Simulation summary

According to r²SCAN, Pd6MgAs4 in P-6m2 has a 450 nm reflectance of 43 %, a 550 nm reflectance of 51 %, a 633 nm reflectance of 55 % and a 650 nm reflectance of 56 %.
According to r²SCAN, Al8TiZr3 in R3m has a 450 nm reflectance of 54 %, a 550 nm reflectance of 56 %, a 633 nm reflectance of 57 % and a 650 nm reflectance of 58 %.
According to r²SCAN, GaRh2LaSi in P4/nmm has a 450 nm reflectance of 49 %, a 550 nm reflectance of 47 %, a 633 nm reflectance of 50 % and a 650 nm reflectance of 51 %.
According to r²SCAN, NiScC2 in P4/nmm has a 450 nm reflectance of 44 %, a 550 nm reflectance of 45 %, a 633 nm reflectance of 49 % and a 650 nm reflectance of 49 %.